Simulation summary

Compound & Symmetry & System & Functional & Remark & Result \\
\hline
Co2Pd & P-62m & (10-10) surface, 7.8 Å film & HSEsol & doubtful: the cells may be in different spin or electronic states, so their differences needn't come from the stated change & electronic DOS in a window of about ±0.2 eV centered on the Fermi energy 0.295 states/eV per atom; near-E_F spin polarization -41.47 %; maximum site-projected spin moment 2.209 μB \\
IrPt4Pd3 & I4/mmm, #139 & (100)-oriented surface, t_film = 3.9 Å & r2SCAN meta-GGA & doubtful & electronic DOS in a window of about ±0.2 eV centered on the Fermi energy 1.520 states/eV per atom \\
ZrCo2P2 & I4/mmm, #139 & (100)-oriented surface, t_film = 7.3 Å & r2SCAN meta-GGA & - & electronic DOS in a window of about ±0.2 eV centered on the Fermi energy 0.625 states/eV per atom; near-E_F spin polarization -9.11 %; maximum site-projected spin moment 0.347 μB \\
CoAg2Cu3 & P-3m1 & - & r2SCAN meta-GGA & - & electronic DOS in a window of about ±0.2 eV centered on the Fermi energy 0.412 states/eV per atom; near-E_F spin polarization -34.77 %; Hill-averaged shear modulus G_H 43.81 GPa; Hill Young's modulus E_H 118.9 GPa; C11 227.8 GPa; C12 113.1 GPa \\
Sc2RuZn2 & I4/mmm, #139 & (101)-oriented surface, t_film = 6.3 Å & HSE06 hybrid DFT & - & electronic DOS in a window of about ±0.2 eV centered on the Fermi energy 0.535 states/eV per atom \\
Sr4Zn & I4/m, #87 & (101)-oriented surface, t_film = 14.9 Å & vdW-DF-cx & - & electronic DOS in a window of about ±0.2 eV centered on the Fermi energy 1.095 states/eV per atom \\
LaIrAl3 & - & film with its surfaces parallel to the (100) planes, approximately 9 Å thick & DFT (PBEsol) & doubtful & electronic DOS in a window of about ±0.2 eV centered on the Fermi energy 0.645 states/eV per atom \\
Ti2NbCo & - & (110) film, about 8 Å thick (on the ordered crystal's own axes), with Ir for the outermost Co & DFT (PBEsol) & - & electronic DOS in a window of about ±0.2 eV centered on the Fermi energy 1.090 states/eV per atom \\
Ta5Mo & P-3m1, #164 & (10-10)-oriented surface, t_film = 12.0 Å & r2SCAN+SOC & - & electronic DOS in a window of about ±0.2 eV centered on the Fermi energy 1.231 states/eV per atom \\
Mg4PdAu2 & - & (0001) film, about 15 Å thick (on the ordered crystal's own axes), with Ag for the outermost Mg & DFT (PBEsol) & - & electronic DOS in a window of about ±0.2 eV centered on the Fermi energy 0.357 states/eV per atom \\
TiNbWAl & P4mm & (110) surface, 6.9 Å film & DFT (PBEsol) & - & electronic DOS in a window of about ±0.2 eV centered on the Fermi energy 1.057 states/eV per atom \\
TiRh2Al3 & - & (110) film, about 8 Å thick (on the ordered crystal's own axes), with Ru for the outermost Al & r2SCAN meta-GGA & - & electronic DOS in a window of about ±0.2 eV centered on the Fermi energy 0.723 states/eV per atom; near-E_F spin polarization -24.11 % \\
MgZnBi & C2/m, #12 & two-dimensional crystal, layer count 1 & r2SCAN+D3(BJ) & - & electronic DOS in a window of about ±0.2 eV centered on the Fermi energy 0.170 states/eV per atom \\
PdCuAl2 & Fm-3m & (110) surface, 12.7 Å film & mTASK & - & electronic DOS in a window of about ±0.2 eV centered on the Fermi energy 0.254 states/eV per atom \\
HfNi4P2 & P42/mnm, #136 & (001)-oriented surface, t_film = 7.1 Å & r2SCAN+rVV10 & - & electronic DOS in a window of about ±0.2 eV centered on the Fermi energy 0.660 states/eV per atom \\
Ir3Rh & - & film with its surfaces parallel to the (111) planes, approximately 9 Å thick, with Fe on the outermost Rh sites & HISS & doubtful & electronic DOS in a window of about ±0.2 eV centered on the Fermi energy 0.583 states/eV per atom \\